Simulation summary

* H on S's site in free-standing monolayer 1T-ZrS2: r2SCAN+rVV10 (remark: depends on the cell's size; not checked against measurements) neutral formation energy with elemental references H₂ gas and α-sulfur 2.50 eV
* SiFI₂ adsorbed on the (131) surface of C54-phase TiSi₂ with mixed Si/Ti termination (lattice parameters a < b < c): rev-vdW-DF2 net QTAIM charge on the adsorbate -0.73 e, work-function difference between the surface with and without the adsorbate, one adsorbate per 1.11 nm² 0.45 eV, highest-frequency harmonic mode of the adsorbate 804 cm-1
* diamond cubic silicon, N–O complex (Nᵢ–Oᵢ), charge +1, atom: Si with 1 N at 1.72 Å, 1 O at 1.83 Å and 3 Si at 2.31 to 2.57 Å, 1.7 Å from the defect: PBEsol ΔSCF on r2SCAN geometries (remark: such values missed their lab check; one k-point can split like atoms by about 0.3 eV; the frozen core may make Si's shifts 10 to 20% too large) Si 2p core-electron binding energy shift (ΔCEBE) relative to the pristine lattice 1.75 eV
* Ge(100)-(2×1):H with one H bonded to each Ge of every dimer, band of the rock of CH3 bonded to C (mixed with the skeletal bend at N bonded to two C and Hf; skeletal bend at Hf bonded to Ge and three N; the 4th highest in wavenumber of 4 such; 2 modes per cell) at the reacting site after the step Ge-H* + Hf(NEtMe)4 → Ge-Hf(NEtMe)3* + HNEtMe, 1.3 nm² surface cell: r2SCAN+rVV10 (remark: the product may have lower forms) ω_harm (intensity-weighted mean) 449 cm-1, harmonic vibrational frequency upon H-to-D isotopic substitution 396 cm-1
* pristine monoclinic HfO₂(1̄11), surface Hf atom (bonded to 6 O, and to Si of the adsorbate; 1.3 Å below the adsorbate-free surface's top heavy atom) beside reacted Si2H6 (split into SiH3 (on O) and SiH3 (on Hf)), surface coverage 0.76 nm⁻²: HSE06 ΔSCF on r2SCAN+rVV10 geometries (remark: its lab check passed, but had no case like this; other products may be lower; less sure for a transition metal in a compound) ΔEB(Hf 4f7/2) relative to the substrate line -0.27 eV
* pristine Mo(110), tetrakis(dimethylamido)hafnium adsorbed on a full inhibitor layer of pyridine (bound by pyridine → C5H4N* + ½ H2; 4.6 per nm²), surface cell area 1.54 nm²: r2SCAN+rVV10 (remark: not checked against measurements) adsorption energy for molecular (undissociated) adsorption, negative if favourable -0.70 eV
* Al(N(CH₃)₂)* + H* → Al* + HN(CH₃)₂* on Al/Sc-terminated Al₃Sc(111): harmonic transition-state theory on r2SCAN+rVV10//rev-vdW-DF2 (remark: the same calculation in rev-vdW-DF2 missed its lab check on barriers; the saddle is only one stage's, and another may be higher; a lower path, on which other bonds change too, may exist; DFT didn't follow the whole path) log10 of the forward rate constant in site⁻¹ s⁻¹ at 200 °C and unit coverages -3.9, log10 of the forward rate constant in site⁻¹ s⁻¹ at 300 °C and unit coverages -1.0, log10 of the forward rate constant in site⁻¹ s⁻¹ at 400 °C and unit coverages 1.0, log10 kb (s⁻¹ per site, unit coverages) at 300 °C 2.4
* InGaZnO4 (space group P2/m), Ca migration by the interstitial mechanism, with its cations ordered, path: the lowest for long-range travel along one line, charge +2: HSE06 hybrid DFT (remark: a rival form or path lies close; not checked against measurements) ΔVm (> 0 if the migration barrier rises under compression) 0.3 Å^3, rate of change of the diffusion barrier with equibiaxial tensile strain in the (001) plane -20 meV/%, slope of the hopping barrier versus tensile strain for uniaxial loading along [100] 3 meV/%
* (101) surface of α-cristobalite SiO₂ at a coverage of 4.9 OCH₃ nm⁻², aniline adsorbed, surface cell area 1.63 nm²: transition-state theory on r2SCAN+rVV10 (remark: not checked against measurements) Arrhenius parameter Ea of molecular desorption at 250 °C 0.52 eV, log10 of the prefactor of molecular desorption in s⁻¹ at 250 °C 16.9, base-10 logarithm of the rate constant for desorption of the intact molecule in s⁻¹ at 150 °C 10.6, base-10 logarithm of the rate constant for desorption of the intact molecule in s⁻¹ at 250 °C 11.8, base-10 logarithm of the rate constant for desorption of the intact molecule in s⁻¹ at 350 °C 12.6
* isolated slab with 6 metal-atom layers built from bulk P21/c HfO₂ in the (1̄11) orientation, Sm-doped at the slab center, 2 Sm on Hf sites and 1 oxygen vacancy per 44 Å², unpassivated: PBEsol on r2SCAN+rVV10 geometries (remark: not checked against measurements) solution energy (taking up bixbyite Sm2O3 and giving off monoclinic HfO2) 0.838 eV per Sm, vacuum-level step change abs(ΔE_vac(doped) − ΔE_vac(undoped)) 0.57 eV
* a Si dangling bond (backed by two Si and one O) with added Br near the interface of HfO2/SiO2 on Si(001), 0.6 Å into the Si from interface 1, the upper (001) face of Si against SiO2: r2SCAN meta-GGA (remark: one site in one model; the site was built around H, so may be tight; a lower structure may be missing; not checked against measurements) Eb(Br) at constant q = 0 (vs. free Br atom, Eb > 0 means bound) 3.17 eV, bromine binding energy referenced to the free atom for a Fermi level at the silicon valence band edge (positive when bound) 3.06 eV, binding energy relative to an isolated Br atom with the Fermi level at Si midgap (positive = bound) 3.17 eV, binding energy relative to an isolated Br atom with the Fermi level at the Si conduction band minimum (positive = bound) 3.17 eV
* bixbyite indium oxide (space group Ia3̄, cubic), interstitial Ar, lowest-energy structure on the migration pathway: HSE06 hybrid DFT (remark: not checked against measurements) relaxation volume of the defect with charge 0 21.7 Å^3
* regular Si-O bond near the interface of HfO2/SiO2 on Si0.75Ge0.25(001) strained to Si, 0.5 Å into the amorphous SiO2 from interface 1, the upper (001) face of Si0.75Ge0.25 against SiO2, total charge 0, reaction: Si-O + H2O → Si-OH + H-O: r2SCAN + transition-state theory with a kT/h prefactor (remark: one path at one site in one model; not checked against measurements) log₁₀ of the forward reaction rate (s⁻¹) including zero-point energy at 125 °C -19.5, log₁₀ of the forward reaction rate (s⁻¹) including zero-point energy at 400 °C -6.1
* interstitial H in amorphous In-Ga-Zn oxide (In:Ga:Zn = 2:3:1), 174-atom sample no. 1, Fermi level at the conduction band minimum, against ½H2: HSE06 hybrid DFT (remark: a learned potential made the glass; not checked against measurements) formation energy of the energetically most favourable site, charge +1 -0.84 eV, lowest formation energy over sites at charge -1, considering only hydride configurations at -1 0.91 eV
* monoclinic ZrO₂(1̄11) hydroxylated to 4.5 bridged OH groups/nm², C atom (in C6H18N3Zr; bonded to 3 H and N; one of 6 alike) of the adsorbed product of the step O-H* + Zr(NMe2)4 → O-Zr(NMe2)3* + HNMe2, surface coverage 0.75 nm⁻²: r2SCAN ΔSCF on r2SCAN+rVV10 geometries (remark: not checked against measurements; the product may have lower forms) C 1s BE shift vs. C bonded to 3 H and N in TDMAZ vapor -0.88 eV, initial-state C 1s binding-energy shift vs. C bound to 3 H and N in Zr(NMe2)4(g) 0.27 eV, final-state (screening) part of the C 1s shift (relative to C bonded to 3 H and N in gaseous Zr(NMe2)4) -1.15 eV
* an adlayer of NH2 on Si-terminated tetragonal MoSi2(112), 1.24 nm² cell: r2SCAN+rVV10//rev-vdW-DF2 (remark: not checked against measurements; the surface itself rearranges; at best metastable in rev-vdW-DF2) average formation energy per adsorbed species at 16.9 per square nanometre, relative to NH₃ and H₂ in the gas phase -0.15 eV, average formation energy per adsorbed species at 17.7 per square nanometre, relative to NH₃ and H₂ in the gas phase -0.04 eV